Q: What does BEEF-vdW give for RhAl7 (P4/mmm)?
A: The N(E) within ~0.2 eV of EF is 0.339 states/eV per atom.

Task: estimate the DFT (PBEsol) result for Cs3Bi3Se5S (Cm).
Answer: formation enthalpy -0.78 eV per atom